| compound | space group | system | theory | remark | result |
|---|---|---|---|---|---|
| AlB3N3As | Pm, no. 6 | - | r²SCAN+rVV10 | - | density of states within about 0.4 eV of the Fermi energy 0.143 states/eV per atom |
| MgZn5STe4Se | Pm, no. 6 | - | DFT-PBEsol | - | mean atomic volume 26 Å³ per atom |
| In7AlPAs7 | Pmm2, no. 25 | neutral In-on-As antisite (InAs) (site 7 of 7), 32-atom cell, from the pure elements | hybrid DFT (HSE06) | doubtful: it includes the strain energy of another functional's geometry | E_form 2.6 eV |
| famatinite-type Cu3AsSe4 | - | Co-for-As substitution (CoAs), 1 in 4 | DFT (r2SCAN) | - | lattice parameter a 5.524 Å; unit-cell parameter c 11.05 Å; average distance from the impurity site to the 4 nearest atoms 2.330 Å; ΔV/V (per-atom volumes) -1.623 % |
| ZrV2Te6 | C2/m, no. 12 | two-dimensional crystal, 2 layers | HSE06+D3(BJ) | doubtful: the cells may differ in a second way, such as a distortion that only some of them made, so their differences needn't come from the stated change | magnetization M 0.3 Bohr magnetons per atom |
| hR24-tungsten triboride | - | vanadium-for-W substitution, 12.5% V | DFT (r2SCAN) | - | lattice parameter a 5.187 Å; unit-cell parameter c 9.333 Å; average distance from the impurity site to the 12 nearest atoms 2.298 Å; ΔV/V (per-atom volumes) -0.869 % |
| Zr2WGe2 | P4/mbm, no. 127 | (100) surface, 6.8 Å film | DFT (r2SCAN) | - | calculated electronic band gap 0.0 eV |
| IrPdZnSn | I-4m2 | neutral Ir vacancy, 32-atom cell, from the pure elements | DFT (LDA) | doubtful: it includes the strain energy of another functional's geometry | E_form 0.9 eV |
| Ca5PdAg4 | P4/mmm, no. 123 | (110) surface, 5.1 Å film | DFT (r2SCAN) | - | average distance from each atom to its closest neighbor 2.934 Å; height difference between the highest and lowest nuclei in the film 2.953 Å; minimum atomic pair distance r_min 2.820 Å |
| Mg2Ge2PSb2As | C2, no. 5 | - | PET-OMat-S (machine-learned potential) | - | bulk modulus 45 GPa |
| Zr4C3O | Cmmm, no. 65 | - | BEEF-vdW | - | density of states within about 0.4 eV of the Fermi energy 0.268 states/eV per atom; VRH shear modulus G 152.6 GPa; aggregate Young's modulus Y (VRH) 370.1 GPa; Hill-averaged Poisson ratio 0.212; longitudinal acoustic velocity (polycrystalline average) 7.898 km s⁻¹; polycrystalline transverse sound velocity 4.772 km s⁻¹ |
| HgSbAs | R3m, no. 160 | - | TM | - | calculated electronic band gap 0.0 eV |